Simulation summary

MoWTe<sub>4</sub> (Pmc2<sub>1</sub>) / vdW-DF-cx / density 8.81 g/cm³ / energy above competing phases 13 meV/atom
Al2SbO5F (Pnma) / DD-r²SCANH with spin-orbit coupling / excess of the least direct gap over the band gap by DD-r2SCANH 0.03 eV